DFT results

At the r²SCAN+rVV10 level, Sb$_{2}$Te (Cmcm, orthorhombic) shows a colour parameter L* of 95, a colour parameter a* of 0.00, a colour coordinate b* of 1 and a CIELAB chroma C* of 1.
At the DFT-r2SCAN level, BaAgIn$_{2}$ intermetallic (R3m, rhombohedral) shows a colour parameter L* of 73, a colour parameter a* of 6, a colour coordinate b* of -3 and a CIELAB chroma C* of 7.
According to DFT-r2SCAN, the magnesium platinum boride MgPt$_{3}$B (R-3m, rhombohedral) has a colour parameter L* of 79, a colour parameter a* of 1, a colour coordinate b* of -1 and a CIELAB chroma C* of 1.
According to r²SCAN+rVV10, the scandium selenide ScSe (Cmcm, orthorhombic) has a colour parameter L* of 63, a colour parameter a* of 16, a colour coordinate b* of 28 and a CIELAB chroma C* of 33.
At the DFT-r2SCAN level, Ti3Nb2Mo (P21/m) shows a colour parameter L* of 78, a colour parameter a* of 4, a colour coordinate b* of 1 and a CIELAB chroma C* of 4.
According to DFT-r2SCAN, SrPd$_{4}$Sn$_{4}$ intermetallic (I4/m, tetragonal) has a colour parameter L* of 83, a colour parameter a* of -1, a colour coordinate b* of 4 and a CIELAB chroma C* of 4.
According to DFT-r2SCAN, Mg$_{2}$Pt$_{3}$Ga$_{2}$ intermetallic (R-3m, rhombohedral) has a colour parameter L* of 82, a colour parameter a* of -1, a colour coordinate b* of 9 and a CIELAB chroma C* of 9.
At the DFT-r2SCAN level, Ti8PdAg3 (P4/mmm) shows a colour parameter L* of 82, a colour parameter a* of -2, a colour coordinate b* of 1 and a CIELAB chroma C* of 2.
At the DFT-r2SCAN level, Zr$_{5}$AsP$_{4}$ (Immm, orthorhombic) shows a colour parameter L* of 67, a colour parameter a* of 1, a colour coordinate b* of -4 and a CIELAB chroma C* of 4.
According to DFT-r2SCAN, the palladium tin sulfide Pd$_{8}$Sn$_{2}$S (Immm, orthorhombic) has a colour parameter L* of 80, a colour parameter a* of 0.00, a colour coordinate b* of 6 and a CIELAB chroma C* of 6.
At the DFT-r2SCAN level, BaPdSnSi2 (I4mm) shows a colour parameter L* of 77, a colour parameter a* of -2, a colour coordinate b* of -2 and a CIELAB chroma C* of 3.
According to r²SCAN+rVV10, La4Sb2AsP (P2/m) has a colour parameter L* of 64, a colour parameter a* of 2, a colour coordinate b* of -7 and a CIELAB chroma C* of 7.
At the DFT-r2SCAN level, Pt$_{4}$Ag intermetallic (R-3m, rhombohedral) shows a colour parameter L* of 87, a colour parameter a* of 0.00, a colour coordinate b* of 4 and a CIELAB chroma C* of 4.
According to DFT-r2SCAN, La$_{2}$Ag intermetallic (I4/mcm, tetragonal) has a colour parameter L* of 87, a colour parameter a* of -5, a colour coordinate b* of 6 and a CIELAB chroma C* of 8.
According to DFT-r2SCAN, Zn$_{2}$Ga$_{7}$Al$_{2}$ intermetallic (C2/m, monoclinic) has a colour parameter L* of 94, a colour parameter a* of 0.00, a colour coordinate b* of 0.00 and a CIELAB chroma C* of 0.00.
At the DFT-r2SCAN level, HgIn8 (I4/mmm) shows a colour parameter L* of 95, a colour parameter a* of 1, a colour coordinate b* of 0.00 and a CIELAB chroma C* of 1.
At the DFT-r2SCAN level, the barium indium germanide BaInGe$_{2}$ (Pnma, orthorhombic) shows a colour parameter L* of 79, a colour parameter a* of -3, a colour coordinate b* of 2 and a CIELAB chroma C* of 4.
At the DFT-r2SCAN level, Sc$_{8}$C$_{3}$O$_{4}$N (R-3m, rhombohedral) shows a colour parameter L* of 61, a colour parameter a* of -4, a colour coordinate b* of -1 and a CIELAB chroma C* of 5.
At the DFT-r2SCAN level, the gold hafnium nitride AuHfN (I4/mmm, tetragonal) shows a colour parameter L* of 71, a colour parameter a* of 5, a colour coordinate b* of 10 and a CIELAB chroma C* of 12.
According to DFT-r2SCAN, ZnInSn intermetallic (P-1, triclinic) has a colour parameter L* of 94, a colour parameter a* of 1, a colour coordinate b* of 0.00 and a CIELAB chroma C* of 1.
At the DFT-r2SCAN level, Ta2WRh9 (P4/mmm) shows a colour parameter L* of 84, a colour parameter a* of 0.00, a colour coordinate b* of -1 and a CIELAB chroma C* of 1.
According to DFT-r2SCAN, MgIrPtGa intermetallic (F-43m, cubic) has a colour parameter L* of 77, a colour parameter a* of 0.00, a colour coordinate b* of 8 and a CIELAB chroma C* of 8.
At the r²SCAN+rVV10 level, the radium strontium arsenide RaSrAs$_{6}$ (Cm, monoclinic) shows a colour parameter L* of 69, a colour parameter a* of -2, a colour coordinate b* of 0.00 and a CIELAB chroma C* of 2.
According to DFT-r2SCAN, the strontium chromium nitride SrCrN$_{3}$ (Cmcm, orthorhombic) has a colour parameter L* of 73, a colour parameter a* of -4, a colour coordinate b* of 4 and a CIELAB chroma C* of 6.